Crystal & System & Theory & Remark & Work function [eV] \\
\hline
Zr3SSe3Te2 & nanosheet & DFT (PBEsol) & - & 5.01 \\
TaWS4 & sheet, +1.5% uniaxial strain in its plane, at right angles to a shortest lattice vector, other dimensions held & DFT (PBE) & - & 5.82 \\
MoS2 & nanosheet, biaxially strained in plane by -2% & DFT (PBEsol) & - & 5.56 \\
Cu2SeTe & nanosheet & DFT (r2SCAN) & doubtful & 5.81 \\